With DFT-r2SCAN, we obtain for the (20-25) surface of W6Fe7 (R-3m) a work function of 4.54 eV.

With r2SCAN+rVV10, we obtain for cubic CaNbO<sub>3</sub>(100) a work function of 2.84 eV.

With DFT-r2SCAN, we obtain for the (110) surface of MnGa2 (P-1) a work function of 4.44 eV.

Calculations on YAl<sub>2</sub>Si<sub>2</sub>(10-11) (P-3m1) with DFT-r2SCAN yield a work function of 3.48 eV.